Simulation summary

Compound; Symmetry; Case; Functional; Remark; Result
hydroxylated m-HfO2(-111) surface with terminal OH, bridging OH and H2O coverages of 2.3, 2.3 and 2.3 nm⁻²; -; "surface Hf atom (bonded to 6 O, and to N of the adsorbate; 1.8 Å below the adsorbate-free surface's top heavy atom) beside the adsorbed product of the step O-H* + Ta(NMe2)5 → O-Ta(NMe2)4* + HNMe2, adsorbed at an areal density of 0.76/nm²"; r²SCAN on r²SCAN+rVV10 geometries; the product may have lower forms; "Bader charge on Hf in the ground state 2.64 e; final-state Bader charge of Hf, including the core-hole charge 2.75 e"
clean AlN(10-10) surface; -; Hf atom (bonded to 4 N, and to 2 N of the surface) of intact adsorbed Hf(NEtMe)4, adsorbed at an areal density of 0.59/nm²; r²SCAN on r²SCAN+rVV10 geometries; "partly dissociated, with a bond stretched by over 18%; at best metastable, as a reacted form is lower"; "Bader charge on Hf in the ground state 2.42 e; final-state Bader charge of Hf, including the core-hole charge 2.34 e; ΔN_Bader of the adsorbate (core-hole state minus ground state, overestimates charge transfer) 0.45"
beta-Si3N4; P63/m; Hf on Si's site next to Si on N's site, charge +3, on the N site with 3 Si at 1.73 to 1.74 Å, atom: Hf with 6 N at 2.48 to 2.64 Å and 4 Si at 2.56 to 2.95 Å, part of the defect; r2SCAN; the vacancy's electrons may be shared out unevenly; ground-state Bader charge of Hf 1.76 e
HfSiO4; I41/amd; vacancy of Hf next to interstitial H, charge -1, atom: Hf with 7 O at 1.97 to 2.22 Å, 3.6 Å from the defect; r2SCAN; -; "ground-state Bader charge of Hf 2.71 e; defect-induced change in the Bader charge on hafnium -0.03 e"